Calculated properties

According to band alignment (HSE06, as a correction to r2SCAN+rVV10), the (101) surface of Pb3O2(OH)2·H2O [P42/nmc] (against: GaAs) has a HSE06 CBO vs. GaAs at the lowest-energy facet of 2.22 eV, a HSE06 valence band offset (hole barrier) from GaAs at the most stable surface of 0.30 eV and a minimum band offset relative to GaAs (HSE06) of 0.30 eV.
According to band alignment (HSE06, as a correction to r2SCAN+rVV10), the (11-1) surface of GeO6Si2 [C2/c] (against: GaAs) has a HSE06 CBO vs. GaAs at the lowest-energy facet of 0.89 eV, a HSE06 valence band offset (hole barrier) from GaAs at the most stable surface of 4.22 eV and a minimum band offset relative to GaAs (HSE06) of 0.89 eV.
At the band alignment (HSE06, as a correction to r2SCAN+rVV10) level, the (11-20) surface of Ca3MoO6 [R-3] (remark: from the mean of two faces 0.7 eV apart; about 0.6 eV more on a face of like energy) shows a HSE06 CBO vs. GaAs at the lowest-energy facet of 1.69 eV.